Calculated properties

formula	space group	system	functional	remark	minimum Ga–O interatomic distance in charge state +3 [Å]	Ga dopant offset from the lattice site at q = +3 [Å]	minimum Ga–O interatomic distance in charge state -1 [Å]	Ga dopant offset from the lattice site at q = -1 [Å]
Pb2ZrTiO6	R3m	Ga on Ti's site	HSE06	this charge state isn't settled	1.89	0.33	1.96	0.05